Simulation summary

GaMgPd, (10-10)-oriented film, ≈8-Å-thick layer with the outermost Ga substituted by Al, indices in the ordered crystal's lattice basis by GGA-PBEsol => near-Fermi-level density of states (DOS, window half-width ≈ 0.2 eV) 0.436 states/eV per atom
tetragonal Pd5V4(001) surface (I4/mmm, tetragonal), 5.5 Å slab by r2SCAN+SOC => near-Fermi-level density of states (DOS, window half-width ≈ 0.2 eV) 1.118 states/eV per atom